Computed values

formula  functional  result
zinc metatitanate (0001) [R-3] on a tungsten diselenide (0001) [P63/mmc] substrate  r²SCAN+rVV10 with HSE06 band edges  VBM of ZnTiO3 relative to WSe2 -1.68 eV; CBM of ZnTiO3 relative to WSe2 1.67 eV
barium oxide (100) [Fm-3m] on a barium calcium tungstate (110) [I4/m] substrate  r²SCAN+rVV10 with HSE06 band edges  VBM of BaO relative to Ba2CaWO6 1.28 eV; CBM of BaO relative to Ba2CaWO6 0.262 eV
film of tin(110) [I41/amd] on barium orthostannate (001) [I4/mmm]  r²SCAN+rVV10  shortest interatomic distance across the interface 2.28 Å; dipole-induced potential shift at the interface 3.20 eV
magnesium titanate (0001) [R-3] on a germanium monosulfide (100) [Pnma] substrate  r²SCAN+rVV10 with HSE06 band edges  VBM of MgTiO3 relative to GeS -2.26 eV; CBM of MgTiO3 relative to GeS 1.32 eV